Simulation summary

[r2SCAN+rVV10] amorphous Si-Mg-O-N (cation ratio Si:Mg = 60:40, N/(N+O) = 0.46) (remark: a learned potential made the glass): harmonic specific heat at 100 K = 0.232 kJ/(kg K), harmonic specific heat at 150 K = 0.403 kJ/(kg K), harmonic specific heat at 200 K = 0.551 kJ/(kg K), harmonic specific heat at 250 K = 0.672 kJ/(kg K), harmonic specific heat at 300 K = 0.771 kJ/(kg K), harmonic specific heat at 400 K = 0.914 kJ/(kg K)